rev-vdW-DF2 gives Y2C3I (C2/m) a magnetization M of 0.0 Bohr magnetons per atom.
r2SCAN+rVV10 predicts that Zn$_2$InAl$_3$Se$_8$ (C2) has a magnetization M of 0.0 Bohr magnetons per atom.
r2SCAN meta-GGA gives ScTi$_5$N$_3$ (C2/m) a formation energy from the elements of -1.4 eV atom⁻¹.
r2SCAN+rVV10 predicts that Ti5W2O16 (C2/m) has a ρ$_{calc}$ of 5.16 g/cm3, a signed distance to the hull of all other phases (positive above) of 49 meV per atom, a cohesive energy of the solid of 6.75 eV atom⁻¹ and a density of states at the Fermi energy of 0.04 per eV per atom.
r2SCAN meta-GGA predicts that BaAg$_2$GeS$_4$ (I222) has a r2SCAN-calculated ε$_{inf}$ of 6.04.
r2SCAN meta-GGA predicts that LaMnTi$_2$O$_6$ (Pmn2$_1$) has a shear modulus G of 81 GPa and an elastic modulus (E) of 212 GPa.
r2SCANh predicts that Cd$_{16}$InGe$_8$Si$_8$P$_{31}$ (P1) has a mean atomic volume of 22 Å³/atom.
HSE06 hybrid DFT gives La3NdSi4O5N6 (P213) (remark: 4f levels left out) a calculated minimum direct band gap of 4.84 eV.
r2SCAN meta-GGA gives the (11-20) surface of Li7AgCo8C32O32 (R3m) (no spin) a surface formation energy of 0.2 J/m2.
r2SCAN meta-GGA predicts that a (010)-oriented MgPd$_4$ surface (Cmmm) has a surface formation energy of 1.6 J/m2.
r2SCAN meta-GGA gives ZrIrBe (P$\bar{6}$2m) a magnetization M of 0.0 Bohr magnetons per atom.
r2SCAN meta-GGA gives Ti2NbAl (I4/mmm) an incompressibility of 132 GPa.
r2SCAN meta-GGA predicts that AgTaMoS$_4$ (Cmcm) has a formation energy from the elements of -0.9 eV atom⁻¹.
r2SCAN meta-GGA gives the (001) surface of TcCu49Ge6 (Pmm2) (remark: on the TcCu4Ge2 side of (001), with the saddle 0.11 eV below the gas) a dissociative adsorption barrier of gas-phase H$_2$O (r2SCAN) of 0.00 eV.
HSE06 hybrid DFT gives Bi2Se2S (R-3m) a calculated band-gap energy of 0.9 eV.
r2SCAN meta-GGA predicts that Zr$_5$Si$_2$B$_4$N$_2$ (P$\bar{3}$m1) (no spin) has a formation energy from the elements of -1.1 eV atom⁻¹.
r2SCAN+rVV10 gives PbNd3Sb4Se4S8 (P1) a ρ$_{calc}$ of 5.65 g/cm3, a signed distance to the hull of all other phases (positive above) of 73 meV per atom and a density of states at the Fermi energy of 0.20 per eV per atom.
r2SCAN meta-GGA gives a (20$\bar{1}$)-oriented ZrTa$_3$N$_6$ surface (P2$_1$/m) a WF of 4.0 eV.
HSE06 hybrid DFT predicts that Li$_2$NdCuOSeS (P4/nmm) (remark: 4f levels left out) has a calculated minimum direct band gap of 3.07 eV.
r2SCAN+rVV10 predicts that Hf$_2$Zr$_4$AgHg (Pmmm) has a mean atomic volume of 21 Å³/atom.
r2SCAN+rVV10 gives Sr$_5$N$_3$ (Cmcm) a shear modulus G of 22 GPa and an elastic modulus (E) of 57 GPa.
r2SCAN meta-GGA predicts that Na$_2$Li$_2$Sr$_2$CaSi$_2$N$_6$ (P1) has a shear modulus G of 43 GPa and an elastic modulus (E) of 109 GPa.
r2SCAN+U, with faces that a learned potential relaxed and DFT didn't predicts that Ga$_3$CrO$_6$ (I$\bar{4}$m2) has a formation energy of a 5 nm nanoparticle from MLIP-relaxed slabs (no DFT relaxation) of -2.093 eV atom⁻¹.
r2SCAN meta-GGA predicts that the He interstitial (He$_{i}$) in Hf$_2$Ta$_4$Os$_2$Rh$_5$Sb$_5$Te$_2$ (C2) (remark: in a cell of 20 atoms) has a single-atom helium binding energy in the host of -0.56 eV and a ΔV on adding one He atom of 2.4 Å³.
r2SCAN meta-GGA predicts that the (0001) surface of La3Nd2Ge3 (P63/mcm) has a surface formation energy of 0.8 J/m2.
a calculation of effective masses (r2SCAN on HSE06's structure, without spin-orbit coupling) predicts that silicon carbide (Pnnm) has an energy separation between the highest and second-highest valence bands at the VBM k-point of 0.02 eV.
r2SCAN meta-GGA gives Ba$_2$Pd (P$\bar{3}$m1) a ρ$_{calc}$ of 4.52 g/cm3, a signed distance to the hull of all other phases (positive above) of -19 meV per atom, a cohesive energy of the solid of 3.18 eV atom⁻¹ and a density of states at the Fermi energy of 0.46 per eV per atom.
r2SCAN meta-GGA predicts that a neutral N vacancy (V$_{N}$) in SrLa$_3$W$_3$ReN$_{12}$ (R3) has a M$_{tot}$(with vacancy) − M$_{tot}$(pristine) of 0.00 Bohr magnetons.
r2SCAN meta-GGA gives ZrTaSi$_3$S (Cmcm) a magnetization M of 0.0 Bohr magnetons per atom.
r2SCAN meta-GGA predicts that ordered Mg$_{0.8}$Zn$_{0.2}$O (C2/m) has a mean atomic volume of 9 Å³/atom.
r2SCAN meta-GGA predicts that IrPt (C2/m) has a formation energy from the elements of 0.0 eV atom⁻¹.
r2SCAN+rVV10 predicts that KWS$_3$ (P$\bar{1}$) (no spin) has a mean atomic volume of 25 Å³/atom.